Experiment gives InSb (F-43m) a formation enthalpy of -30.5 kJ/mol (zincblende, 300 K). Within PBEsol, indium(III) antimonide-I is found to have a formation energy of -0.08 eV per atom.
Within r2SCAN, Hf4NbN5 in P63/mmc is found to have a formation energy of -1.68 eV per atom.
Experimentally, InF3 (R-3c) has a formation enthalpy of -1189.9 kJ/mol (298 K). InF3 in R-3c was studied in r²SCAN+rVV10, where its formation energy equals -2.83 eV per atom.
Within r2SCAN, Fe3Co in P4/mmm is found to have a formation energy of -0.12 eV per atom.
Within r2SCAN, BaSi(PO4)2 in C2/m is found to have a formation energy of -2.83 eV per atom.
ordered Mg0.25Cd0.5Zn0.25Se in I-4 was studied in r2SCAN, where its formation energy equals -0.96 eV per atom.
Within r2SCAN, ScP3O9 in P-1 is found to have a formation energy of -2.68 eV per atom.
PbMg7Ga16Te16Se16 in C2 was studied in HSEsol, where its formation energy equals -0.70 eV per atom.